dielectric-dependent r2SCAN hybrid on r2SCAN geometries gives Ge_As at the Ga core of the 30° Shockley partial dislocation in cubic GaAs [F$\bar{4}$3m, #216] (Burgers vector 1/6⟨112⟩, line along ⟨110⟩, glide plane (111), core structure: glide set, with its core atoms paired along the line, one defect per 16.0 Å of line) (remark: the same calculation in r2SCAN missed its lab check in Si; only the best place tried, as it's hardly bound or is repelled; includes the potential of a charged line, which depends on the cell) a binding energy to the dislocation (positive = attractive) for a mid-gap Fermi level, charge state +1 at the core and -1 in the bulk of 0.01 eV.
r²SCAN predicts that nitrogen interstitial at an a-type edge dislocation threading along [0001] in hexagonal AlN [P6$_3$mc, #186] (Burgers vector 1/3⟨11-20⟩, line along [0001], glide plane (1-100), core structure: 4 ring, one defect per 10.0 Å of line) (remark: this method missed its lab check in Si; may include the metastable core's own relaxation) has a segregation energy to the dislocation for charge state -1, sign chosen so that positive means attraction of 5.35 eV, a segregation energy to the dislocation for charge state +1, sign chosen so that positive means attraction of 3.90 eV and a segregation energy to the dislocation for charge state 0, sign chosen so that positive means attraction of 4.62 eV.
HSE06 on r2SCAN geometries gives P_C at the Si core of the 30° Shockley partial dislocation in cubic SiC [F$\bar{4}$3m, #216] (Burgers vector 1/6⟨112⟩, line along ⟨110⟩, glide plane (111), core structure: glide set, with its core atoms paired along the line, one defect per 12.3 Å of line) (remark: the same calculation in r2SCAN missed its lab check in Si) a dislocation binding energy for a Fermi level 0.77 eV above the valence band maximum, positive if attractive of 0.97 eV and a dislocation binding energy for a Fermi level 2.23 eV above the valence band maximum, positive if attractive of 0.97 eV.
dielectric-dependent r2SCAN hybrid on r2SCAN geometries gives selenium on the silicon site at the undissociated 60° dislocation in cubic Si [Fd$\bar{3}$m, #227] (Burgers vector 1/2⟨110⟩, line along ⟨110⟩, glide plane (111), core structure: glide set, with a 5/7 ring and its core atoms paired along the line, one defect per 15.4 Å of line) (remark: the same calculation in r2SCAN missed its lab check) a binding energy to the dislocation (positive = attractive) for a mid-gap Fermi level, charge state 0 at the core and +1 in the bulk of 1.36 eV.
r²SCAN predicts that Ni interstitial at the perfect 1/3⟨11-20⟩(0001) screw dislocation in hexagonal GaN [P6$_3$mc, #186] (Burgers vector 1/3⟨11-20⟩, line along ⟨11-20⟩, core structure: shuffle set, in the middle of a six-membered ring, one defect per 12.7 Å of line) (remark: this method missed its lab check in Si) has a segregation energy to the dislocation for charge state +1, sign chosen so that positive means attraction of 2.31 eV, a segregation energy to the dislocation for charge state +2, sign chosen so that positive means attraction of 2.06 eV and a segregation energy to the dislocation for charge state 0, sign chosen so that positive means attraction of 2.48 eV.
HSE06 on r2SCAN geometries gives Mg_Ga at the P core of the 30° Shockley partial dislocation in cubic GaP [F$\bar{4}$3m, #216] (Burgers vector 1/6⟨112⟩, line along ⟨110⟩, glide plane (111), core structure: glide set, with its core atoms paired along the line, one defect per 15.4 Å of line) (remark: the same calculation in r2SCAN missed its lab check in Si; includes the potential of a charged line, which depends on the cell) a dislocation binding energy for a Fermi level 0.36 eV above the valence band maximum, positive if attractive of 0.69 eV and a dislocation binding energy for a Fermi level 1.34 eV above the valence band maximum, positive if attractive of 0.69 eV.
HSE06 on r2SCAN geometries gives Cd on Al's site at the P core of the 30° Shockley partial in AlP [F-43m] (Burgers vector 1/6⟨112⟩, line along ⟨110⟩, glide plane (111), core structure: glide set, with its core atoms paired along the line, one defect per 15.5 Å of line) (remark: the same calculation in r2SCAN missed its lab check in Si; includes the potential of a charged line, which depends on the cell) a dislocation binding energy for a Fermi level 1.08 eV above the valence band maximum, positive if attractive of 0.64 eV and a dislocation binding energy for a Fermi level 1.72 eV above the valence band maximum, positive if attractive of 0.64 eV.
dielectric-dependent r2SCAN hybrid on r2SCAN geometries gives Mn_In at the P core of the 30° Shockley partial dislocation in cubic InP [F$\bar{4}$3m, #216] (Burgers vector 1/6⟨112⟩, line along ⟨110⟩, glide plane (111), core structure: glide set, with its core atoms paired along the line, one defect per 16.7 Å of line) (remark: the same calculation in r2SCAN missed its lab check in Si; includes the potential of a charged line, which depends on the cell) a segregation energy to the dislocation for charge state -1, sign chosen so that positive means attraction of 0.36 eV.
dielectric-dependent r2SCAN hybrid on r2SCAN geometries predicts that B on Ge's site at the 90° Shockley partial in Ge [Fd-3m] (Burgers vector 1/6⟨112⟩, line along ⟨110⟩, glide plane (111), core structure: glide set, with the single-period reconstruction, one defect per 16.1 Å of line) (remark: the same calculation in r2SCAN missed its lab check in Si; an electronic state is unsure) has a segregation energy to the dislocation for charge state -1, sign chosen so that positive means attraction of 0.41 eV.
RPBE on PBEsol geometries gives Pd on Pt's site at the 1/2⟨110⟩ 60° dislocation in Pt [Fm-3m] (Burgers vector 1/2⟨110⟩, line along ⟨110⟩, glide plane (111), one defect per 8.3 Å of line) (remark: the same calculation in r2SCAN missed its lab check in other metals) a defect–dislocation interaction energy, with attraction counted as positive of 0.06 eV.
RPBE on PBEsol geometries predicts that Ir-site Sb impurity at the edge dislocation (b = 1/2⟨110⟩) in cubic Ir [Fm$\bar{3}$m, #225] (b = 1/2⟨110⟩, line direction ⟨112⟩, slip plane (111), defect spacing of 9.4 Å along the line) (remark: the same calculation in r2SCAN missed its lab check in other metals) has a defect–dislocation interaction energy, with attraction counted as positive of 1.85 eV.
r²SCAN gives Si_C at the extrinsic Frank partial in cubic C [Fd$\bar{3}$m, #227] (Burgers vector 1/3⟨111⟩, line along ⟨110⟩, fault plane (111), core structure: 5/7 ring, with every atom fourfold, one defect per 10.1 Å of line) (remark: this method missed its lab check in Si) a segregation energy to the dislocation for charge state 0, sign chosen so that positive means attraction of 3.38 eV.